## Nb4AsP3 [Cm]
GGA-PBEsol results
electronic density of states near the Fermi level (within about 0.4 eV): 0.285 states/eV per atom

## MoHfN2 [P-3m1, trigonal]
r²SCAN results
electronic density of states near the Fermi level (within about 0.4 eV): 0.322 states/eV per atom

## Sb3AlP4 [Pmm2, orthorhombic]
GGA-PBE results
electronic density of states near the Fermi level (within about 0.4 eV): 0.214 states/eV per atom

## ordered NbMo1.5W1.5 [R-3m, rhombohedral], 1 + 1 superlattice
GGA-PBE results
electronic density of states near the Fermi level (within about 0.4 eV): 0.484 states/eV per atom

## TiNb2HfSi8 [Amm2, orthorhombic]
GGA-PBEsol results
electronic density of states near the Fermi level (within about 0.4 eV): 0.409 states/eV per atom

## NiCuPt2Co2 [Pmm2, orthorhombic], 1 + 1 superlattice
LDA results
remark: doubtful: the average over energy may be far from the value at the Fermi level itself, and can even change the other way
electronic density of states near the Fermi level (within about 0.4 eV): 1.056 states/eV per atom

## InAlCu2Ni2 [P3m1, trigonal], 2 + 2 superlattice
PW91 results
electronic density of states near the Fermi level (within about 0.4 eV): 0.634 states/eV per atom

## CoPd [P-3m1], 3 + 3 superlattice
GGA-PBE results
electronic density of states near the Fermi level (within about 0.4 eV): 1.277 states/eV per atom
near-E_F spin polarization: -53.12 %
largest atomic spin magnetic moment: 1.861 μ_B
Drude ħω_p (rms average over x, y and z): 5.763 eV
Drude plasma frequency for light polarized in the basal plane: 6.210 eV
c-axis Drude plasma frequency: 4.744 eV
experimental value: CoPd (phase not stated): ordered moment 1.97 μB (for Co, neutron diffraction)